NaCaN [Pnma]; DFT (r2SCAN); magnetic moment per atom: 0.0 μ_B/atom
GaTi<sub>3</sub>N<sub>2</sub> [P6<sub>3</sub>/mmc]; DFT (r2SCAN); V/N: 12 Å³ per atom